Computed values

formula  symmetry  system  method  remark  result
amorphous In-Ga-Zn-O (In:Ga:Zn = 3:2:1)  -  O atom (neighbours Zn at 1.95 Å (which has 5 O), In at 2.02 Å (5 O), In at 2.34 Å (6 O); 1.89 Å from the defect) at an O vacancy (charge +2; the missing O was bonded to 3 In and 1 Ga; nearest metals In at 2.1 Å, In at 2.5 Å, In at 2.5 Å, Ga at 2.8 Å and Ga at 3.7 Å)  r²SCAN with half a core hole  such values missed their lab check; a learned potential made the glass  oxygen K-edge absorption threshold shift ΔE relative to the same atom in the absence of the defect -1.76 eV; shift of the intensity-weighted mean energy of the O K-edge absorption vs. the same atom with the defect absent -0.87 eV
Si (silicon)  -  substitutional gold dopant complexed with a substitutional selenium dopant, charge +2, spin 1/2, about Cs symmetry, nucleus: Si with 3 Si at 2.32 to 2.35 Å and 1 Au at 2.41 Å, with the most spin  DD-PBE0 on HSE06 geometries  -  spin density integrated over the atom's Voronoi cell 0.207 electrons
monoclinic HfO2  P21/c  Ti on Hf's site next to Y on Hf's site, charge 0, spin 1/2, about C1 symmetry, nucleus: Y with 7 O at 2.15 to 2.46 Å, part of the defect, 4.54 Å from the atom with the most spin  r²SCAN on HSE06 geometries  a lower, rearranged state exists  spin density integrated over the atom's Voronoi cell 0.006 electrons
HfSiO4  I41/amd  Ti on Hf's site next to a vacancy of Si, charge -1, spin 1/2, about C2v symmetry, nucleus: Si with 4 O at 1.62 to 1.64 Å, 3.36 Å from the atom with the most spin, mean of 2 alike  HSE06  -  spin density integrated over the atom's Voronoi cell 0.000 electrons
vitreous LaAlO$_3$  -  reaction La-O + CH3OH → La-OCH3 + H-O of one molecule with one La-O bond, one typical site with d(La–O) = 2.33 Å, CN(attacked La) = 7 O, CN(leaving O) = 1 Al + 2 La, angles at O = 98° and 131° to this bond  PBE0-D3(BJ) on r²SCAN+rVV10 geometries  barely checked against measurements; a learned potential made the glass; other bonds change too; probably about 0.2 eV too low, to judge by coupled cluster on molecules; the search is unsure in glasses with a metal; the attacked bond doesn't fully break; a higher saddle may lie on the way  barrier height from the molecule's lowest-energy configuration adjacent to the bond 0.98 eV
silicon-rich amorphous SiN:H network in which H makes up 13% of the atoms (Si$_{52}$N$_{56}$H$_{16}$ cell)  -  reaction Si-H + NH3 → Si-NH2 + H2 of one molecule with one Si-H bond, for a single site chosen for its low-energy transition state, bond length 1.48 Å, the Si under attack bound to 1 H and 3 N and the departing H to 1 Si  r²SCAN+rVV10  barely checked against measurements; the glass is a bond-switching model; other bonds change too; probably about 0.2 eV too low, to judge by coupled cluster on molecules; includes the molecule's move from another atom, where it may react more easily; a higher saddle may lie on the way  barrier height from the molecule's lowest-energy configuration adjacent to the bond 1.37 eV
heavily doped SiGe (F-43m) with 3.12% substitution of Ge by V ([V] = 7.3×10²⁰ cm⁻³)  -  ordered alloy, neutral dopants in a periodic supercell, undoped r2SCAN lattice parameters, without SOC  r²SCAN  not checked against measurements  shift of the lowest majority-spin component of the split CBM relative to the undoped CBM 0.042 eV; spectral weight of the lowest CBM-derived majority-spin level 56 %; ΔE on doping (2nd-lowest sublevel of the split CB edge, majority spin) 0.258 eV; SW of the second-lowest conduction-band-edge sublevel, majority spin 23 %; majority-spin shift of the third-lowest conduction-band-edge sublevel upon doping 0.402 eV; majority-spin spectral weight of the third-lowest split conduction-band-edge level 10 %
amorphous Ta3N5  -  reaction Ta-N + CH3OH → Ta-OCH3 + H-N of one molecule with one Ta-N bond, mean over 3 typical bonds  PBE0-D3(BJ) on r²SCAN+rVV10 geometries  the same calculation in r2SCAN+rVV10 missed its lab check on reaction energies; a learned potential made the glass; the search is unsure in glasses with a metal; many such bonds gave no path; at some sites the attacked bond doesn't fully break  energy of the product minus that of the free molecule plus the empty glass 2.19 eV